First-principles data

compound	symmetry	method	theoretical min. direct gap [eV]	theoretical electronic band gap Eg with SOC included [eV]
CaBe2As2	P-3m1	HSE06 hybrid DFT	2.10	1.14